DFT results

We ran transition-state theory on optB88-vdW//r2SCAN+rVV10 on H2 adsorbed on a full inhibitor layer of 3-hexyne (bound by hexyne + H* → C6H11*; 2.7 per nm²) on OH-terminated amorphous TiO₂ (4.1 OH nm⁻²) (1.46 nm² supercell) (remark: r2SCAN+rVV10 missed its lab check on layers' densities and losses; one patch of a glass that a learned potential made) and found that its Arrhenius activation energy of molecular desorption (250 °C) is 0.01 eV, its log10 of the rate constant of molecular desorption in s⁻¹ (150 °C) is 12.6, its log10 of the rate constant of molecular desorption in s⁻¹ (250 °C) is 12.6, its log10 of the rate constant of molecular desorption in s⁻¹ (350 °C) is 12.6 and its log10 of the rate constant of molecular desorption in s⁻¹ (450 °C) is 12.6.
When the gas-phase reaction SnH3(OEt) → SnH4 + MeCHO is calculated with ωB97M-V//PBE0-D3(BJ) (remark: not checked against measurements), the activation enthalpy at 298 K (one step) is 213.6 kJ/mol, the Gibbs energy of activation at 298 K and 1 bar (one step) is 215 kJ/mol, the Gibbs energy of activation at 500 K and 1 bar (one step) is 214 kJ/mol and the Gibbs energy of activation at 700 K and 1 bar (one step) is 214 kJ/mol.
When Pt on the Si site (PtSi) in beta-silicon nitride (net magnetization 0 μB (q = -2), 1 μB (q = -3)) is calculated with HISS (remark: the spin is unsure; this method missed its lab check), the transition level above valence band (-2/-3) is 4.32 eV and the transition level below conduction band (-2/-3) is 2.31 eV.
We ran LAK on r2SCAN geometries on an O atom (bonded to 1 In, 1 Ga and 1 Zn; 2.85 Å from the defect) at interstitial H (charge -1; as H on metal; nearest metals Ga at 1.7 Å, Zn at 1.7 Å, Ga at 2.5 Å, Zn at 2.7 Å and Ga at 3.0 Å) in amorphous indium gallium zinc oxide with an atomic ratio of In:Ga:Zn = 1:2:1 (remark: such values missed their lab check; a learned potential made the glass; usually not the lowest form at this charge; includes a lasting rearrangement of the glass) and found that its quadrupole coupling C_Q of ¹⁷O is 5.60 MHz.
When a C atom (in C5H16NSi2; bonded to 3 H and Si; one of 5 alike) of reacted SiMe3(NHSiMe3) (split into C5H16NSi2 (on Ru) and CH3 (on Ru)) on clean (0001) surface of ruthenium (surface coverage 0.99 nm⁻²) is calculated with RPBE ΔSCF on r2SCAN+rVV10 geometries (remark: not checked against measurements; other products may be lower), the core-level C 1s binding-energy shift (relative to C bonded to 3 H and Si in gaseous SiMe3(NHSiMe3), after adding the adsorbate-free surface's work function) is -0.61 eV.
When zinc(II) selenide (ZnSe) is calculated with PBEsol (partly with r2SCAN force constants) + Boltzmann transport (3- and 4-phonon and isotope scattering) (remark: only informally compared with measurements), the lattice thermal conductivity at 200 K is 29.6 W/(m K), the lattice thermal conductivity at 300 K is 18.2 W/(m K), the lattice thermal conductivity at 400 K is 12.8 W/(m K) and the lattice thermal conductivity at 600 K is 7.71 W/(m K). Experimentally, it has a thermal conductivity of 18 W/(m K) (cubic, single crystal).
When the reaction H* + H* → H2(g) (recombinative desorption) at the two atoms of one dimer (Si-H and Si-H) on otherwise clean 2×1-reconstructed Si(001) under an in-plane strain of +3.0% (2.51 nm² surface cell) is calculated with HSE06-D3(BJ)//r2SCAN+rVV10 (remark: r2SCAN+rVV10 missed its lab check on barriers), the activation barrier is 2.46 eV and the reverse barrier (from the adsorbed products) is 0.43 eV.
When SiH₄ on GaN(0001) carrying F at a 3:4 ratio to the top Ga atoms (molecular adsorption, coverage 0.95 nm⁻²) is calculated with ωB97M-V//r2SCAN+rVV10 (remark: not checked against measurements; the slab has an unscreened polarization field; at best metastable, as a reacted form is lower in r2SCAN+rVV10; a bond of the surface opens), the adsorption energy (negative if bound) is -0.74 eV.
When a top Hf atom (originally bonded to 5 F and 1 O) carrying 3 NMe2 (the surface has 3 F fewer) on amorphous HfO₂ film surface carrying 6.7 fluorine atoms per nm² (1.19 nm² surface cell) is calculated with r2SCAN+rVV10 (remark: one patch of a glass that a learned potential made; the surface is metastable, as it has a lower form), the Bader charge of the Hf atom is 2.63 e, the total Bader charge of the ligands is -1.72 e, the outward displacement of the Hf atom is 0.22 Å, the length of the Hf atom's shortest bond to the surface is 2.02 Å and the number of the Hf atom's remaining bonds to the surface is 3.
We ran r2SCAN+rVV10 on 2,2,6,6-tetramethyl-3,5-heptanedione (enol) adsorbed on amorphous SiO2 with 4.1 OH per nm² (coverage 0.34 per nm², intact) (remark: one small patch, and a learned potential made the glass; the surface is metastable, as it has a lower form) and found that its deformation energy of the surface is 0.10 eV, its deformation energy of the adsorbate is 0.03 eV, its interaction energy of the deformed adsorbate and surface is -1.40 eV and its nonlocal dispersion term of the adsorption energy is -0.60 eV.
When H2O adsorbed on bare InP(110) (coverage 0.68 per nm², intact) is calculated with rev-vdW-DF2//r2SCAN+rVV10 (remark: the same calculation in r2SCAN+rVV10 missed its lab check), the adsorption energy (negative if bound) is -0.84 eV.
When gaseous Nb(OMe)3⁻ (doublet, anion of: trimethoxoniobium) is calculated with ωB97X-D3(BJ), the shortest Nb-O distance (center to ligand) is 1.915 Å, the longest Nb-O distance (center to ligand) is 1.975 Å, the smallest O-Nb-O angle is 106 degrees and the largest O-Nb-O angle is 147 degrees.